Simulation summary

At the r²SCAN level, the (10-10) face of 4H-silicon carbide (10.7 Å film, hydrogen-capped) shows an ionization potential of 5.2 eV.